First-principles data

In2AlAs3 (#119), substitutional selenium impurity at the arsenic site (next to 2 Al and 2 In), 1/15 substitution; r2SCAN; substitution energy: 0.5 eV
LaRuSi (#129), substitutional arsenic impurity at the silicon site, 1/8 substitution; SevenNet-0 (machine-learned potential); substitution energy: -0.4 eV